1. one CO2 molecule on free-standing monolayer h-BN with a ten-atom hole (two fused rings) whose 8 rim atoms each carry one H, the relaxed defect's two sides differ, and one is called the upper, at the transition state for passing through: r2SCAN+rVV10 longest C-O bond length in the molecule 1.169 Å, guest-induced pore widening (mean lateral shift of the nearest atoms away from the guest) 0.07 Å, maximal single-atom displacement in the host sheet 0.99 Å, deformation energy E_def of the sheet 0.10 eV, total m_spin 0.00 Bohr magnetons
2. non-crystalline In–Ga–Zn oxide with [In]:[Ga]:[Zn] = 1:3:2, O atom (neighbours Ga at 1.82 Å (which has 4 O), Zn at 1.94 Å (4 O), Zn at 1.98 Å (4 O); 2.89 Å from the defect) at an O vacancy (charge +2; the missing O was bonded to 3 Ga; nearest metals Ga at 2.3 Å, Ga at 2.6 Å, Ga at 2.8 Å, Ga at 2.8 Å and Zn at 2.9 Å): r2SCAN with half a core hole (remark: such values missed their lab check; a learned potential made the glass) O K-edge onset energy relative to that of the same atom in the defect-free cell -0.06 eV, centre-of-gravity shift of the O K-edge absorption spectrum with respect to the same atom in the defect-free cell -0.15 eV
3. *SiH2Cl → *SiHCl + *H on C54-TiSi2(111) (Si-terminated): rev-vdW-DF2 silicon-hydrogen distance in the activated complex (bond being broken) 2.36 Å, absolute value of the transition-state imaginary frequency, frozen slab 76 cm^-1, net Bader charge on the adsorbate in the activated complex -0.74 e, ΔE_ZPE‡ for the forward reaction -0.05 eV
4. unimolecular decomposition of SnCl3I(g) to SnCl2I(g) and Cl(g): r2SCAN-D4//ωB97X-D3(BJ) (remark: not checked against measurements) bond dissociation energy at 0 K 3.40 eV
5. V_O defect in the interface region of a-Al2O3 on a-InGaZnO4, 2.4 Å into the amorphous InGaZnO4 from interface 1: hybrid DFT (HSE06) (remark: one site in one model; a metastable level; the glass itself may hold the carrier; this method missed its lab check) Et − Ev (+1/0), a-InGaZnO4 2.35 eV
6. amorphous In-Ga-Zn oxide (In:Ga:Zn = 2:1:1), In atom (with a share of the trapped electrons; neighbours O at 2.15, 2.18, 2.19, 2.22 and 2.33 Å; nearest metal Ga at 3.06 Å; 2.11 Å from the defect) at an O vacancy (charge 0; the missing O was bonded to 2 In and 2 Zn; nearest metals Zn at 1.6 Å, Zn at 1.9 Å, In at 2.1 Å, In at 2.5 Å and Ga at 3.4 Å): DFT (r2SCAN) (remark: a learned potential made the glass) change in s-orbital occupation in the atomic sphere relative to the same atom in the defect-free structure 0.05
7. Mn at the Σ11 (113)[1-10] STGB of Ir (fcc), 1.17 solute atoms per nm²: DFT-PBEsol (remark: the same calculation in r2SCAN missed its lab check) minimum segregation energy over all sites, relative to the most stable bulk Ir site (negative if bound) -0.05 eV
8. O adsorbed on clean RuAl(110), coverage 1.0 nm⁻², 1.00 nm² cell: r2SCAN+rVV10 (remark: r2SCAN+rVV10's magnetism here may be an artefact) broken back-bond count per simulation cell 0.0
9. amorphous Al2O3 with 7.2 OH per nm², reaction C4H10O3P* + H2 → BuPO3H2 + H* at a full inhibitor layer of butylphosphonic acid (bound by BuPO3H2 + OH* → PC4H10O3* + H2O; 5.4 per nm²), 1.11 nm² cell, gas at 10 Pa: transition-state theory on optB88-vdW//r2SCAN+rVV10 (remark: r2SCAN+rVV10 missed its lab check on layers' densities and losses; a higher saddle may lie on the way; one patch of a glass that a learned potential made; the reference surface relaxed to a lower form; the slab has a lower form) Arrhenius activation energy of the surface reaction starting from the adsorbed state at 250 °C 1.89 eV, log10 of the first-order rate constant for reaction of the adsorbed species, in s⁻¹, at 250 °C -7.7, log10(k_rev/s⁻¹) at 250 °C 10.9, decadic logarithm of the reaction probability per incident molecule at 250 °C -20.5
10. Pt adatom on free-standing graphene with a divacancy having 4 edge C atoms substituted by O: rev-vdW-DF2 on r2SCAN+rVV10 geometries (remark: not checked against measurements) penetration barrier through the sheet from the landing site 2.42 eV
11. rutile TiO2 with 2 Ti replaced by Y and 1 oxygen vacancy in a supercell of 16 formula units, lowest arrangement found, stress-free, space group P1, the ideal rutile cell's axes a ≤ b: DFT-PBEsol (remark: the same calculation in PBEsol on the r2SCAN+rVV10 structure missed its lab check; the rutile cell is partly reconstructed; the rutile cell can't hold a distortion that may lower it) optical dielectric constant ε_opt (E ∥ a) 6.18, relative permittivity at optical frequencies for E ∥ b 6.11, optical dielectric constant along the c axis 7.05
12. amorphous InZnO_x (In/Zn = 1/3), O atom (bonded to 1 In and 3 Zn; 3.34 Å from the defect) at an O vacancy (charge 0; the missing O was bonded to 3 In and 1 Zn; nearest metals In at 2.0 Å, In at 2.0 Å, In at 2.7 Å, Zn at 2.7 Å and Zn at 2.9 Å): HSE06 on r2SCAN geometries (remark: such values missed their lab check; a learned potential made the glass; it may ionize in a larger cell) ¹⁷O quadrupole coupling constant (C_Q) -2.54 MHz
13. Ru2MgSc3 (#123), r2SCAN structure: r2SCAN + Boltzmann transport with a constant mean free path (remark: not checked against measurements) transverse ordinary magnetoresistance Δρ/ρ0 (three-axis mean, B × mean free path = 100 T·nm) 1.6 %, transverse ordinary magnetoresistance Δρ/ρ0 (three-axis mean, B × mean free path = 1000 T·nm) 31 %, ordinary (orbital) longitudinal magnetoresistance averaged over three axes at a field–mean-free-path product of 100 T nm 0.28 %, ordinary (orbital) longitudinal magnetoresistance averaged over three axes at a field–mean-free-path product of 1000 T nm 5.2 %
14. rearranged form of bare monoclinic HfO2(001), after adsorbing 8.5 HCl per nm², reaction HCl(g) → HCl(surface, split or whole), 1.05 nm² cell: HSE06//r2SCAN+rVV10 (remark: not checked against measurements; a rebuilt layer, which a real surface needn't reach) ΔEr averaged over coverage from 0 to this value -1.14 eV, mean energy of reaction for raising the coverage from 5.7 per nm² to this value -0.61 eV
15. amorphous In-Ga-Zn oxide (In:Ga:Zn = 10:1:1), Ga atom (bonded to 5 O; 3.50 Å from the defect) at interstitial H (charge -1; as H on metal; nearest metals Zn at 1.8 Å, In at 2.0 Å, In at 2.1 Å, Zn at 3.2 Å and In at 3.3 Å): LAK on r2SCAN geometries (remark: such values missed their lab check; a learned potential made the glass; usually not the lowest form at this charge) nuclear quadrupole coupling constant C_Q of ⁷¹Ga 21.7 MHz
16. tetragonal HfO2 (P42/nmc) with cation sites 6.25% occupied by Si and O sites 1.56% vacant, uncompensated, stress-free, one quasi-random Hf30Si2O63 cell: r2SCAN+rVV10 (remark: not checked against measurements; the tetragonal cell is distorted, and is tetragonal only on average) K_VRH 212 GPa, isotropic aggregate shear modulus, (GV + GR)/2 38 GPa
17. gas-phase dissociative electron attachment e⁻ + Ir(OMe) → Ir⁻ + OCH3: r2SCAN-D4//ωB97X-D3(BJ) (remark: not checked against measurements) Eth (thermochemical, 0 K) 1.38 eV
18. (100) slab in vacuum with 8 cation layers cleaved from bulk rock-salt MgO (space group Fm-3m), 2×2 cell, with 1 × (3 O replaced by 2 N) on each face per 35 Å² cell: r2SCAN+rVV10 (remark: not checked against measurements) mean nearest-neighbor cation–anion distance in cation layer 1 from the surface (two-face average) 2.058 Å, mean nearest-neighbor cation–anion distance in cation layer 2 from the surface (two-face average) 2.098 Å, mean nearest-neighbor cation–anion distance in cation layer 3 from the surface (two-face average) 2.097 Å, mean nearest-neighbor cation–anion distance in cation layer 4 from the surface (two-face average) 2.093 Å
19. amorphous InGaZnO4 (a-InGaZnO4), In atom (bonded to 5 O; 3.97 Å from the defect) at an O vacancy holding one H (charge -1; as H on metal; the missing O was bonded to 1 In, 1 Ga and 1 Zn; nearest metals In at 1.9 Å, Ga at 2.1 Å, Zn at 2.1 Å, Ga at 2.8 Å and Ga at 3.2 Å): HSE06 on r2SCAN geometries (remark: such values missed their lab check, which had only other elements; a learned potential made the glass; it may ionize in a larger cell; metals trap two of the electrons, and in HSE06 such forms are almost never as stable as charge +1) ¹¹⁵In nuclear quadrupole coupling constant (C_Q) 287 MHz
20. Si4O5N2 layer on Si(001), Si dangling bond (backed by three Si, a centre of the Pb family) with added H near the interface, 0.9 Å into the Si from interface 1: HISS (remark: one site in one model; shallow levels aren't counted; a lower structure may be missing) single stable charge state over the full range of EF in the Si gap 0.00 e
21. gaseous BMe2(AsH3), name: (arsine)dimethylboron: B2GP-PLYP-D3(BJ)//ωB97X-D3(BJ) (remark: not checked against measurements) vertical detachment energy of the rearranged anion 3.12 eV
22. alpha-cristobalite SiO2 (101) surface bearing 4.9 F per square nanometre, ligand transfer F* + SiCl3(CH3) → Cl* + SiFCl2(CH3), which hands Cl to a top Si atom (originally bonded to 3 O and 1 F), 1.63 nm² cell: r2SCAN+rVV10 (remark: not checked against measurements) adsorption energy before reaction (negative if bound) -0.39 eV, net reaction energy including product desorption, relative to the separated reactants 0.02 eV, E(adsorbed products) − E(separated reactants) -0.28 eV, E_des(product) 0.30 eV
23. SiCl2CH2CHCH2* on Si-terminated CoSi2(111): RPBE//rev-vdW-DF2 (remark: the same calculation in rev-vdW-DF2 missed its lab check) formation energy relative to CH4(g), SiH4(g), HCl(g) and H2(g) 1.73 eV
24. CH3C(CH2)(CH3)N* on Si-terminated TaSi2(10-12): rev-vdW-DF2 minimum bond length from adsorbed-species carbon to surface silicon 1.93 Å, minimum bond length from adsorbed-species nitrogen to surface silicon 1.83 Å, minimum bond length from adsorbed-species nitrogen to surface tantalum 2.30 Å, longest intra-adsorbate C-C bond length 1.54 Å, d(C–N) in the adsorbate 1.53 Å
25. α-Ti (P63/mmc), Ir on Ti's site: DFT-PBEsol (remark: this method missed its lab check) Ω_rel -4.6 Å^3, strain derivative of the formation energy under tensile biaxial strain in the (001) plane 31 meV/%, dE_f/dε for uniaxial stress ∥ [100] (ε > 0 in tension, min. over orientations) -63 meV/%, dE_f/dε for uniaxial stress ∥ [100] (ε > 0 in tension, max. over orientations) 45 meV/%
26. 4H-SiC (space group P6₃mc) with 1.56% of the C atoms replaced by Sb (7.6×10²⁰ cm⁻³), periodic array of neutral dopants, site beside 4 Si (hexagonal), at the undoped r2SCAN lattice, site symmetry 3m, no spin-orbit coupling: DFT (r2SCAN) (remark: the same calculation in HSE06 missed its lab check; another form is close in energy, and other methods may prefer it) theoretical band gap change of the undoped host at the same electron concentration in a jellium background -0.006 eV, electron optical effective mass (undoped host, same electron concentration, jellium background) 0.420 m_e, unscreened free-carrier plasma energy of the undoped crystal with as many electrons and a uniform neutralising background 1.58 eV
27. aqueous conversion of [TaF4(OH)(H2O)] (octahedral, singlet) to [TaF4(OH)(H2O)2] (capped trigonal prismatic, singlet), balanced by liquid water: LC-ωPBE-D3(BJ)/SMD//B3LYP-D4 with no outer waters (remark: not checked against measurements) standard Gibbs energy difference (products − reactants) at 25 °C 32.4 kJ/mol
28. reaction CpH* → (Cp)* + H* on Al/Ni-terminated NiAl(110) precovered with 6.4 Al(CH3) per nm², 0.94 nm² cell: optB88-vdW//rev-vdW-DF2 (remark: the same calculation in rev-vdW-DF2 missed its lab check on clean surfaces' barriers; the layer rearranges into a higher form than its reference, and a lower one may exist) ETS − EIS, with the adsorbed reactant as initial state 2.56 eV, Ea,rev (from separately adsorbed products) 1.25 eV, Ea,app (from the gas-phase reactant) 2.20 eV
29. TiCl2 adsorbed on the N/Ti termination of TiN(100): r2SCAN+rVV10//rev-vdW-DF2 (remark: the same calculation in rev-vdW-DF2 missed its lab check) formation energy relative to Ti(s), HCl(g) and H2(g) -4.15 eV
30. the reaction BH2* → BH* + H* on Rh(211): harmonic transition-state theory on optB88-vdW//rev-vdW-DF2 (remark: the same calculation in rev-vdW-DF2 missed its lab check on barriers) lg(k_fwd/s⁻¹) at 200 °C 12.8, lg(k_fwd/s⁻¹) at 300 °C 12.8, lg(k_fwd/s⁻¹) at 400 °C 12.9, lg(k_rev/s⁻¹) at 300 °C, site-normalised, unit coverages 9.7
31. diamond(111), with one H on each top C atom, surface C atom (bonded to 4 C; 0.5 Å below the surface's top heavy atom; one of 16 alike): PBEsol ΔSCF on r2SCAN+rVV10 geometries EB(C 1s) (E_vac = 0, calibrated to one experimental line) 288.56 eV, XPS chemical shift of C 1s from the substrate component 0.19 eV
32. dissociative attachment process e + SiH2ClBr → Cl⁻ + SiH2Br in the gas phase: ωB97M-V//ωB97X-D3(BJ) (remark: not checked against measurements) Eth (thermochemical, 0 K) 1.14 eV